Calculated properties

Ba2P (space group Fm-3m) by PBEsol -> elastic constant C44 6.48 GPa, direction-averaged ωp 2.723 eV, orientation-averaged ρλ product 24.59 10⁻¹⁶ Ω m², ν (Hill average) 0.350, vL (polycrystal) 3.159 km s⁻¹, transverse elastic wave velocity in the polycrystal 1.516 km s⁻¹
Sr2YLaIr (space group P4/mmm) by PET-MAD-S 1.6 (machine-learned potential) -> elastic constant C44 16.71 GPa, ν (Hill average) 0.314, vL (polycrystal) 3.215 km s⁻¹, transverse elastic wave velocity in the polycrystal 1.673 km s⁻¹, Debye temperature ΘD from the average sound velocity 165.0 K
BaRhSiO6 (space group P312) by HSE06 -> elastic constant C44 37.49 GPa, max. atomic spin moment ms 1.301 Bohr magnetons, ν (Hill average) 0.319, vL (polycrystal) 5.988 km s⁻¹, transverse elastic wave velocity in the polycrystal 3.085 km s⁻¹, Debye temperature ΘD from the average sound velocity 430.8 K
Ga7P2As3Sb2 (space group R3m) by GFN1-xTB (tight binding) -> elastic constant C44 23.68 GPa, ν (Hill average) 0.305, Vickers hardness HV from an empirical formula 3.989 GPa, vL (polycrystal) 4.410 km s⁻¹, transverse elastic wave velocity in the polycrystal 2.334 km s⁻¹, Debye temperature ΘD from the average sound velocity 266.0 K
CuIr2 (space group P-3m1) by PET-OMat-S (machine-learned potential) -> elastic constant C44 108.3 GPa, ν (Hill average) 0.279, vL (polycrystal) 4.959 km s⁻¹, transverse elastic wave velocity in the polycrystal 2.747 km s⁻¹, Debye temperature ΘD from the average sound velocity 379.7 K
Mn2RuC6As6 (space group P-31m) by PBEsol -> elastic constant C44 4.84 GPa, ν (Hill average) 0.404, vL (polycrystal) 2.621 km s⁻¹, transverse elastic wave velocity in the polycrystal 1.051 km s⁻¹, Debye temperature ΘD from the average sound velocity 130.5 K
AgCu2PTe4 (space group I-42m) by PBEsol -> elastic constant C44 28.15 GPa, ν (Hill average) 0.344, vL (polycrystal) 3.744 km s⁻¹, transverse elastic wave velocity in the polycrystal 1.827 km s⁻¹, Debye temperature ΘD from the average sound velocity 205.6 K
BaCaAu2P2 (space group P-3m1) by PBEsol -> elastic constant C44 34.22 GPa, ν (Hill average) 0.271, vL (polycrystal) 3.972 km s⁻¹, transverse elastic wave velocity in the polycrystal 2.225 km s⁻¹, Debye temperature ΘD from the average sound velocity 261.8 K
MgV2Rh3 (space group P4/mmm) by PET-OMat-S (machine-learned potential) -> elastic constant C44 87.17 GPa, ν (Hill average) 0.299, vL (polycrystal) 5.411 km s⁻¹, transverse elastic wave velocity in the polycrystal 2.896 km s⁻¹, Debye temperature ΘD from the average sound velocity 396.5 K
LaRuBiO6 (space group P312) by MACE-MPA-0 (machine-learned potential) -> elastic constant C44 38.39 GPa, ν (Hill average) 0.359, vL (polycrystal) 4.769 km s⁻¹, transverse elastic wave velocity in the polycrystal 2.239 km s⁻¹, Debye temperature ΘD from the average sound velocity 303.3 K
CsAlC2S6 (space group R-3) by SevenNet-0 (machine-learned potential) -> elastic constant C44 4.78 GPa, largest normal-mode wavenumber at the simulation cell's Brillouin-zone center 807.2 cm⁻¹, ν (Hill average) 0.343, vL (polycrystal) 3.685 km s⁻¹, transverse elastic wave velocity in the polycrystal 1.801 km s⁻¹, Debye temperature ΘD from the average sound velocity 206.3 K
ScCuSe2 (space group P-3m1) by MACE-MPA-0+D3(BJ) (machine-learned potential) -> elastic constant C44 17.05 GPa, ν (Hill average) 0.383, vL (polycrystal) 4.384 km s⁻¹, transverse elastic wave velocity in the polycrystal 1.912 km s⁻¹, Debye temperature ΘD from the average sound velocity 241.9 K
Li2SrTiO4 (space group I-42m) by MACE-MPA-0 (machine-learned potential) -> elastic constant C44 34.72 GPa, ν (Hill average) 0.290, vL (polycrystal) 6.003 km s⁻¹, transverse elastic wave velocity in the polycrystal 3.266 km s⁻¹, Debye temperature ΘD from the average sound velocity 467.2 K
ordered HgS0.8Te0.2 (space group R3m) by PBEsol -> elastic constant C44 11.71 GPa, ν (Hill average) 0.379, vL (polycrystal) 3.085 km s⁻¹, transverse elastic wave velocity in the polycrystal 1.360 km s⁻¹, Debye temperature ΘD from the average sound velocity 152.3 K
BeAg2PbO4 (space group I-4) by MACE-MPA-0 (machine-learned potential) -> elastic constant C44 18.67 GPa, ν (Hill average) 0.401, vL (polycrystal) 3.845 km s⁻¹, transverse elastic wave velocity in the polycrystal 1.561 km s⁻¹, Debye temperature ΘD from the average sound velocity 217.7 K
NbTaRuC (space group P-6m2) by PET-OMAD-S (machine-learned potential) -> elastic constant C44 53.49 GPa, ν (Hill average) 0.332, vL (polycrystal) 5.610 km s⁻¹, transverse elastic wave velocity in the polycrystal 2.811 km s⁻¹, Debye temperature ΘD from the average sound velocity 394.0 K